We ran transition-state theory on rev-vdW-DF2//r2SCAN+rVV10 on the reaction O-H* + Ru(cymene)(chd) → O-Ru(cymene)(chd·H)* (Ru(cymene)(chd) = (1,3-cyclohexadiene)(p-cymene)ruthenium) at a full inhibitor layer of bis(dimethylamino)dimethylsilane (bound by SiMe2(NMe2)2 + H* → SiC4H12N* + C2H7N; 2.1 per nm²) on amorphous SiO2 with 4.1 OH per nm² (1.45 nm² cell, gas at 10 Pa) (remark: not checked against measurements; an unconfirmed saddle; one patch of a glass that a learned potential made; the product can fall back, so it assumes a further step that takes 1 s; the slab has a lower form; with estimated vibrations) and found that its log10(net TOF / s⁻¹) at 150 °C, without competing reactions is -29.2, its log10(net TOF / s⁻¹) at 250 °C, without competing reactions is -26.7 and its log10(net TOF / s⁻¹) at 350 °C, without competing reactions is -25.1. When the reaction [C5H5N]* + Ru(chd)(CO)3 → [C5H5N]Ru(chd)(CO)2* + CO (Ru(chd)(CO)3 = tricarbonyl(1,3-cyclohexadiene)ruthenium) at a full inhibitor layer of pyridine (bound by pyridine → pyridine*; 2.5 per nm²) on bare Ru(0001) surface (A = 1.57 nm², P = 10 Pa) is calculated with transition-state theory on rev-vdW-DF2//r2SCAN+rVV10 (remark: not checked against measurements; with estimated vibrations), the log10(net TOF / s⁻¹) at 150 °C, without competing reactions is -17.1, the log10(net TOF / s⁻¹) at 250 °C, without competing reactions is -14.6 and the log10(net TOF / s⁻¹) at 350 °C, without competing reactions is -12.8. When the reaction NH2* + tBuCOOH → O2CtBu* + NH3 (tBuCOOH = pivalic acid) on non-crystalline Si₃N₄ with 4.3 surface NH₂ and 4.3 surface NH per square nanometer (A = 1.16 nm², P = 10 Pa) is calculated with transition-state theory on ωB97M-V//r2SCAN+rVV10 (remark: r2SCAN+rVV10 missed its lab check on sticking probabilities; its edge-sharing tetrahedra may be unusually reactive; one patch of a glass that a learned potential made; the slab has a lower form), the log10(net TOF / s⁻¹) at 150 °C, without competing reactions is 1.7, the log10(net TOF / s⁻¹) at 250 °C, without competing reactions is 1.3, the log10(net TOF / s⁻¹) at 350 °C, without competing reactions is 1.0 and the log10(net TOF / s⁻¹) at 450 °C, without competing reactions is 0.8.